Formula  Symmetry  Theory  Electronic permittivity  Lowest optical vibration at Γ [cm⁻¹]  Highest vibration at Γ, with the longitudinal shift [cm⁻¹]
MgAuInS3  #160  HSEsol  5.37  37  425
Ti2SnO6  #12  B3LYP  4.68  -38  787